Computed values

- Sr(BF4)(PF6) in P-62m: r²SCAN average electron effective mass 0.66 mₑ
- TlErSe2 in R-3m: r2SCAN+rVV10 average electron effective mass 0.84 mₑ
- ordered Rb0.5K0.5C in Pnma: r²SCAN average electron effective mass 1.50 mₑ
- C3H7ClN6 in C2/m: r2SCAN+rVV10 average electron effective mass 3.90 mₑ
- C10H6Cl2N2O2 in P21/c: r2SCAN+rVV10 average electron effective mass 1.60 mₑ
- MnTaO4 in C2/m: r2SCAN+U average electron effective mass 2.70 mₑ
- C12H8CuN4O2 in P21: r2SCAN+rVV10 average electron effective mass 6.20 mₑ
- Ba2AlWO6 in I4/mmm: r2SCAN+U average electron effective mass 1.30 mₑ